DFT results

formula & symmetry & method & result \\
\hline
LiZrRuSb & F-43m & r²SCAN & electron density of states mass 1.2 m_e; effective density of conduction states at 300 K 3.2e+19 per cm³; distance to the next conduction band 0.30 eV; hole mass 0.70 m_e; hole density of states mass 2.8 m_e; effective density of valence states at 300 K 1.2e+20 per cm³ \\
C₄H₈F₄MoN₂O₄Zn & P3₁21 & r2SCAN+rVV10 & electron density of states mass 23 m_e; effective density of conduction states at 300 K 2.7e+21 per cm³; distance to the next conduction band 0.00 eV; hole mass 3.3 m_e; hole density of states mass 3.2 m_e; effective density of valence states at 300 K 1.5e+20 per cm³ \\
Na₂LaHgF₈ & P-1 & r²SCAN & electron density of states mass 8.3 m_e; effective density of conduction states at 300 K 6e+20 per cm³; distance to the next conduction band of its spin 3.95 eV; distance to the conduction bottom of the other spin 3.75 eV; hole mass 12 m_e; hole density of states mass 9.5 m_e \\
TiSnO₄ & Cmmm & r²SCAN & electron density of states mass 0.76 m_e; effective density of conduction states at 300 K 1.6e+19 per cm³; distance to the next conduction band 1.01 eV; hole mass 1.7 m_e; hole density of states mass 1.7 m_e; effective density of valence states at 300 K 5.5e+19 per cm³ \\
Mg₄MnS₅ & C2/m & r²SCAN & electron density of states mass 5.0 m_e; effective density of conduction states at 300 K 2.8e+20 per cm³; distance to the next conduction band of its spin 0.02 eV; hole mass 2.8 m_e; hole density of states mass 4.3 m_e; effective density of valence states at 300 K 2.3e+20 per cm³ \\
Y₆MnSn₂S₁₄ & P3 & r²SCAN & electron density of states mass 4.0 m_e; effective density of conduction states at 300 K 2e+20 per cm³; distance to the next conduction band of its spin 0.00 eV; hole mass 31 m_e; hole density of states mass 15 m_e; effective density of valence states at 300 K 1.5e+21 per cm³ \\
KCrGeSe₃ & P2₁/m & r2SCAN+rVV10 & electron density of states mass 0.97 m_e; effective density of conduction states at 300 K 2.4e+19 per cm³; distance to the next conduction band of its spin 0.01 eV; distance to the conduction bottom of the other spin 0.54 eV; hole mass 0.59 m_e; hole density of states mass 0.99 m_e \\
Mo5O12F3 & P1 & r2SCAN+U & electron density of states mass 2.3 m_e; effective density of conduction states at 300 K 9e+19 per cm³; distance to the next conduction band of its spin 0.14 eV; hole mass 1.0 m_e; hole density of states mass 3.5 m_e; effective density of valence states at 300 K 1.6e+20 per cm³ \\
CrSbS & P2₁3 & r²SCAN & electron density of states mass 3.2 m_e; effective density of conduction states at 300 K 1.4e+20 per cm³; distance to the next conduction band of its spin 0.00 eV; distance to the conduction bottom of the other spin 0.46 eV; hole mass 0.87 m_e; hole density of states mass 3.0 m_e \\
perovskite TlNiO₃ & - & r2SCAN+U & electron density of states mass 0.85 m_e; effective density of conduction states at 300 K 2e+19 per cm³; distance to the next conduction band of its spin 0.45 eV; distance to the conduction bottom of the other spin 0.49 eV; hole mass 0.78 m_e; hole density of states mass 0.70 m_e \\
christelite (Cu₂Zn₃(SO₄)₂(OH)₆·4H₂O) & - & r²SCAN & electron density of states mass 17 m_e; effective density of conduction states at 300 K 1.8e+21 per cm³; distance to the next conduction band of its spin 1.77 eV; distance to the conduction bottom of the other spin 0.01 eV; hole mass 5.7 m_e; hole density of states mass 4.1 m_e \\
Cr2NbV3(PO4)6 & P1 & r2SCAN+U & electron density of states mass 21 m_e; effective density of conduction states at 300 K 2.4e+21 per cm³; distance to the next conduction band of its spin 0.06 eV; distance to the conduction bottom of the other spin 0.00 eV; hole mass 26 m_e; hole density of states mass 9.8 m_e \\
C₁₅H₁₄N₄O₄ & P-1 & r2SCAN+rVV10 & electron density of states mass 8.0 m_e; effective density of conduction states at 300 K 5.7e+20 per cm³; distance to the next conduction band 0.02 eV; hole mass 4.5 m_e; hole density of states mass 6.2 m_e; effective density of valence states at 300 K 3.9e+20 per cm³ \\
Ag₂MnCr₂Se₆ & C2/m & r²SCAN & electron density of states mass 5.4 m_e; effective density of conduction states at 300 K 3.1e+20 per cm³; distance to the next conduction band of its spin 0.14 eV; hole mass 0.54 m_e; hole density of states mass 0.60 m_e; effective density of valence states at 300 K 1.2e+19 per cm³ \\
Rb2AgCrCl6 & Fm-3m & r2SCAN+U+rVV10 & electron density of states mass 2.0 m_e; effective density of conduction states at 300 K 7.2e+19 per cm³; distance to the next conduction band of its spin 0.57 eV; hole mass 0.87 m_e; hole density of states mass 7.1 m_e; effective density of valence states at 300 K 4.7e+20 per cm³ \\
InB3O6 & C2 & r²SCAN & electron density of states mass 0.61 m_e; effective density of conduction states at 300 K 1.2e+19 per cm³; distance to the next conduction band 3.38 eV; hole mass 3.1 m_e; hole density of states mass 3.1 m_e; effective density of valence states at 300 K 1.4e+20 per cm³ \\
C₂H₉MnNO₇P₂ & Cc & r2SCAN+U+rVV10 & electron density of states mass 0.70 m_e; effective density of conduction states at 300 K 1.5e+19 per cm³; distance to the next conduction band of its spin 0.47 eV; hole density of states mass 15 m_e; effective density of valence states at 300 K 1.5e+21 per cm³; distance to the next valence band of its spin 0.00 eV \\
cubic La2O3 & Ia-3 & r²SCAN & electron density of states mass 0.70 m_e; effective density of conduction states at 300 K 1.5e+19 per cm³; distance to the next conduction band 0.36 eV; hole mass 3.1 m_e; hole density of states mass 2.4 m_e; effective density of valence states at 300 K 9.4e+19 per cm³ \\
Ag₁₄Mn₂Te₉ & P-1 & r2SCAN+rVV10 & electron density of states mass 0.074 m_e; effective density of conduction states at 300 K 5e+17 per cm³; distance to the next conduction band of its spin 0.78 eV; hole mass 0.39 m_e; hole density of states mass 0.54 m_e; effective density of valence states at 300 K 1e+19 per cm³ \\
Ac₂MoSbO₈ & P-1 & r2SCAN+U & electron density of states mass 6.5 m_e; effective density of conduction states at 300 K 4.2e+20 per cm³; distance to the next conduction band of its spin 0.07 eV; hole mass 9.0 m_e; hole density of states mass 10 m_e; effective density of valence states at 300 K 8.5e+20 per cm³ \\
V(PO4)F & C2/c & r2SCAN+U & electron density of states mass 2.5 m_e; effective density of conduction states at 300 K 9.9e+19 per cm³; distance to the next conduction band of its spin 0.09 eV; distance to the conduction bottom of the other spin 0.84 eV; hole mass 38 m_e; hole density of states mass 22 m_e \\
InTiF₆ & P-1 & r2SCAN+U & electron density of states mass 2.0 m_e; effective density of conduction states at 300 K 7.2e+19 per cm³; distance to the next conduction band of its spin 0.19 eV; distance to the conduction bottom of the other spin 0.41 eV; hole mass 20 m_e; hole density of states mass 14 m_e \\
K₂Li₂PdO₄ & C2/m & r²SCAN & electron density of states mass 9.1 m_e; effective density of conduction states at 300 K 6.8e+20 per cm³; distance to the next conduction band 0.96 eV; hole mass 5.0 m_e; hole density of states mass 11 m_e; effective density of valence states at 300 K 9e+20 per cm³ \\
K₂LiCuCl₆ & P2₁/c & r2SCAN+rVV10 & electron density of states mass 12 m_e; effective density of conduction states at 300 K 1e+21 per cm³; distance to the next conduction band 0.00 eV; hole mass 3.0 m_e; hole density of states mass 2.9 m_e; effective density of valence states at 300 K 1.3e+20 per cm³ \\
Ba2CuMgCr2F14 & C2/c & r2SCAN+U & electron density of states mass 22 m_e; effective density of conduction states at 300 K 2.5e+21 per cm³; distance to the next conduction band of its spin 0.00 eV; distance to the conduction bottom of the other spin 2.97 eV; hole density of states mass 14 m_e; effective density of valence states at 300 K 1.3e+21 per cm³ \\
Ca₂Hf₃O₈ & C2/m & r²SCAN & electron density of states mass 1.1 m_e; effective density of conduction states at 300 K 3e+19 per cm³; distance to the next conduction band 0.33 eV; hole mass 2.8 m_e; hole density of states mass 6.8 m_e; effective density of valence states at 300 K 4.4e+20 per cm³ \\
PrBiCu₂O₂Se₂ & P4mm & r²SCAN & electron density of states mass 0.24 m_e; effective density of conduction states at 300 K 3e+18 per cm³; distance to the next conduction band 1.78 eV; hole mass 1.5 m_e; hole density of states mass 4.8 m_e; effective density of valence states at 300 K 2.6e+20 per cm³ \\
Ca₃N₂ & C2/m & r²SCAN & electron density of states mass 0.32 m_e; effective density of conduction states at 300 K 4.6e+18 per cm³; distance to the next conduction band 0.68 eV; hole mass 1.9 m_e; hole density of states mass 2.3 m_e; effective density of valence states at 300 K 8.8e+19 per cm³ \\
K₂YAcSe₄ & P2/m & r2SCAN+rVV10 & electron density of states mass 0.78 m_e; effective density of conduction states at 300 K 1.7e+19 per cm³; distance to the next conduction band 0.09 eV; hole mass 0.94 m_e; hole density of states mass 1.2 m_e; effective density of valence states at 300 K 3.3e+19 per cm³ \\
CsPuSn₂Br₈ & P-1 & r2SCAN+rVV10 & electron density of states mass 12 m_e; effective density of conduction states at 300 K 9.8e+20 per cm³; distance to the next conduction band of its spin 0.06 eV; distance to the conduction bottom of the other spin 1.36 eV; hole density of states mass 15 m_e; effective density of valence states at 300 K 1.4e+21 per cm³ \\
Ca₃PuHf₂N₆ & C2/m & r²SCAN & electron density of states mass 0.38 m_e; effective density of conduction states at 300 K 5.9e+18 per cm³; distance to the next conduction band of its spin 0.34 eV; distance to the conduction bottom of the other spin 0.12 eV; hole mass 0.49 m_e; hole density of states mass 1.0 m_e \\
Lu₂Cu₂O₂SeS & P4mm & r²SCAN & electron density of states mass 0.29 m_e; effective density of conduction states at 300 K 4e+18 per cm³; distance to the next conduction band 0.69 eV; hole mass 0.96 m_e; hole density of states mass 3.2 m_e; effective density of valence states at 300 K 1.4e+20 per cm³ \\